Computed values

Within r2SCAN+rVV10, C5H6N6S4 [P-1, No. 2] is found to have a mean Bader basin volume (C) of 7.8 Å³, a mean Bader basin volume (H) of 3.7 Å³, a mean Bader basin volume (N) of 14.8 Å³ and a mean Bader basin volume (S) of 23.7 Å³.
HfCuB [Cmcm] was studied in r2SCAN, where its mean Bader basin volume (Hf) equals 12.4 Å³, its mean Bader basin volume (Cu) equals 14.4 Å³ and its mean Bader basin volume (B) equals 10.3 Å³.